First-principles data

ZnFeLa2N [P4/mmm] was studied in r²SCAN, where its net moment equals 0.0 μB/atom.
Within r2SCAN+rVV10, UCuCsTe4 [P2_1/m] is found to have a net moment of 0.0 μB/atom.